DFT results

Formula	Case	Method	Remark	Result
amorphous In-Ga oxide (In:Ga = 1:1)	O atom (bonded to 2 In and 1 Ga; 2.90 Å from the defect) at an O vacancy (charge 0; the missing O was bonded to 2 In and 2 Ga; nearest metals In at 2.0 Å, Ga at 2.0 Å, Ga at 2.4 Å, In at 2.9 Å and In at 3.4 Å)	LAK on r2SCAN geometries	such values missed their lab check; a learned potential made the glass; the sign means little, as η is near 1	¹⁷O quadrupole coupling C_Q (eQV_zz/h) 4.96 MHz
amorphous In-Ga mixed oxide with a molar In-to-Ga ratio of 2:1	O atom (bonded to 2 In and 1 Ga; 3.40 Å from the defect) at interstitial H (charge +1; as a hydroxyl; nearest metals In at 2.4 Å, In at 2.4 Å, In at 2.7 Å, Ga at 2.7 Å and Ga at 2.9 Å)	HSE06 on r2SCAN geometries	such values missed their lab check; a learned potential made the glass	¹⁷O quadrupole coupling C_Q (eQV_zz/h) 5.34 MHz
amorphous InGaZnO4	O atom (bonded to 1 In, 1 Ga and 1 Zn; 3.73 Å from the defect) at interstitial H (charge -1; as H on metal; nearest metals In at 1.8 Å, In at 2.2 Å, Zn at 2.4 Å, Ga at 3.1 Å and Ga at 3.3 Å)	r2SCAN meta-GGA	such values missed their lab check; a learned potential made the glass; usually not the lowest form at this charge; includes a lasting rearrangement of the glass	¹⁷O quadrupole coupling C_Q (eQV_zz/h) -3.19 MHz; electric-field-gradient (EFG) asymmetry η 0.53
amorphous In-Ga-Zn-O (In:Ga:Zn = 5:1:6)	O atom (bonded to 3 In and 1 Zn at 2.08 to 2.30 Å), sample 5, generated by quenching, no defect introduced	r2SCAN meta-GGA	such values missed their lab check; a learned potential made the glass	¹⁷O quadrupole coupling C_Q (eQV_zz/h) 4.28 MHz; electric-field-gradient (EFG) asymmetry η 0.19
amorphous In-Zn mixed oxide with a molar In-to-Zn ratio of 1:2	O atom (bonded to 2 In and 2 Zn; to 2 In and 3 Zn without the defect; 2.90 Å from the defect) at interstitial H (charge +1; as a hydroxyl; nearest metals Zn at 2.5 Å, Zn at 2.6 Å, Zn at 2.6 Å, Zn at 2.7 Å and Zn at 2.9 Å)	r2SCAN meta-GGA	such values missed their lab check; a learned potential made the glass	¹⁷O quadrupole coupling C_Q (eQV_zz/h) -2.20 MHz; electric-field-gradient (EFG) asymmetry η 0.53
amorphous Ga-Zn mixed oxide with a molar Ga-to-Zn ratio of 2:1	O atom (bonded to 2 Ga and 1 Zn at 1.82 to 1.93 Å), sample 8, generated by quenching, no defect introduced	r2SCAN meta-GGA	such values missed their lab check; a learned potential made the glass	¹⁷O quadrupole coupling C_Q (eQV_zz/h) 4.05 MHz; electric-field-gradient (EFG) asymmetry η 0.29
amorphous In-Ga-Zn-O (In:Ga:Zn = 1:1:2)	O atom (bonded to 1 In, 1 Ga and 1 Zn; 3.34 Å from the defect) at an O vacancy (charge 0; the missing O was bonded to 1 In, 1 Ga and 2 Zn; nearest metals Zn at 1.8 Å, In at 1.9 Å, Zn at 1.9 Å, Ga at 2.5 Å and Zn at 3.4 Å)	r2SCAN meta-GGA	such values missed their lab check; a learned potential made the glass	¹⁷O quadrupole coupling C_Q (eQV_zz/h) 5.57 MHz; electric-field-gradient (EFG) asymmetry η 0.32
amorphous In-Zn mixed oxide with a molar In-to-Zn ratio of 2:1	O atom (bonded to 3 In and 1 Zn; 3.86 Å from the defect) at interstitial H (charge -1; as H on metal; nearest metals In at 1.8 Å, In at 1.8 Å, In at 3.2 Å, In at 3.5 Å and In at 3.6 Å)	HSE06 on r2SCAN geometries	such values missed their lab check; a learned potential made the glass; usually not the lowest form at this charge; includes a lasting rearrangement of the glass	¹⁷O quadrupole coupling C_Q (eQV_zz/h) 2.10 MHz
amorphous Ga-Zn mixed oxide with a molar Ga-to-Zn ratio of 1:1	O atom (bonded to 1 Ga and 3 Zn at 1.85 to 2.38 Å), sample 8, generated by quenching, no defect introduced	r2SCAN meta-GGA	such values missed their lab check; a learned potential made the glass; the sign means little, as η is near 1	¹⁷O quadrupole coupling C_Q (eQV_zz/h) 2.30 MHz; electric-field-gradient (EFG) asymmetry η 0.90
amorphous In-Ga-Zn-O (In:Ga:Zn = 2:3:1)	O atom (bonded to 1 In and 2 Ga at 1.85 to 2.15 Å), sample 5, generated by quenching, no defect introduced	r2SCAN meta-GGA	such values missed their lab check; a learned potential made the glass	¹⁷O quadrupole coupling C_Q (eQV_zz/h) 5.62 MHz; electric-field-gradient (EFG) asymmetry η 0.72
amorphous In-Ga-Zn-O (In:Ga:Zn = 1:3:6)	O atom (bonded to 2 Ga and 1 Zn at 1.85 to 2.12 Å), sample 8, generated by quenching, no defect introduced	HSE06 on r2SCAN geometries	such values missed their lab check; a learned potential made the glass	¹⁷O quadrupole coupling C_Q (eQV_zz/h) 4.61 MHz
amorphous In-Ga-Zn oxide (In:Ga:Zn = 5:1:3)	O atom (bonded to 2 In and 2 Zn; 2.51 Å from the defect) at an O vacancy with one H 2.4 Å away (charge -1; as H on metal; the missing O was bonded to 2 In, 1 Ga and 1 Zn; the metals nearest to the vacant site are In at 1.5 Å, In at 1.8 Å, Zn at 2.6 Å, Ga at 2.9 Å and Zn at 3.7 Å)	r2SCAN meta-GGA	such values missed their lab check; a learned potential made the glass; it may ionize in a larger cell; metals trap two of the electrons, and in HSE06 such forms are almost never as stable as charge +1	¹⁷O quadrupole coupling C_Q (eQV_zz/h) 1.93 MHz; electric-field-gradient (EFG) asymmetry η 0.30